First-principles data

monoclinic BaCN2 [C2/m, monoclinic] / HSE06 hybrid DFT / computed band gap E_g 4.04 eV
tetragonal InRhZr4 [P4/mmm, tetragonal] / DFT (PBEsol) / cell volume per atom 20.5 Å^3/atom
hexagonal AlCuAg [P-6m2, hexagonal] / SevenNet-0 (machine-learned potential) / bulk modulus K 111 GPa
rhombohedral ordered In0.6Al0.4P0.4As0.6 [R3m, rhombohedral], ε_biax = +1% in the (0001) plane / DFT (PBEsol) / computed minimum direct band gap 0.406 eV
β-HfBaP2O8 / DFT (PBEsol) / cell volume per atom 14.8 Å^3/atom
orthorhombic PtPd2TcO6 [Cmmm, orthorhombic] / DFT (PBEsol) / heat of formation -0.63 eV atom⁻¹
trigonal NbHfLaO6 [P-31c, trigonal], (0001)-plane biaxial strain: +1%, cell clamped out of plane / DFT-LDA / computed minimum direct band gap 3.759 eV
WPdPt [Cmcm], +2.4% biaxial strain in the (100) plane / revTPSS / DOS near E_F (about ±0.2 eV) 0.641 states/eV per atom
rhombohedral In2Te [R-3m, rhombohedral] / DFT (PBEsol) / cell volume per atom 29.7 Å^3/atom
AlB2-type TaB2 [P6/mmm, hexagonal], ε_[11-20] = -3%, uniaxial / MS2 / DOS near E_F (about ±0.2 eV) 0.334 states/eV per atom / mean magnitude of the group velocity on the Fermi surface 8.833 10⁵ m/s
monoclinic ordered Sn0.5Si2.5Pb [Cm, monoclinic] / r2SCAN meta-GGA / mean Sn–neighbor distance (4 nearest neighbors) 2.648 Å / mean Pb–neighbor distance (4 nearest neighbors) 2.698 Å
orthorhombic Mn2Ca3O5 [Immm, orthorhombic] / HSE06 hybrid DFT / cell volume per atom 12.5 Å^3/atom